## Al$_{5}$PAs$_{2}$Sb$_{2}$ (No. 8), Sn at the Sb position (site 1 of 2), site fraction 1/6
HSE06 results
calculated widest gap near the Fermi level: 0.851 eV
calculated gap between filled and empty levels: 0.000 eV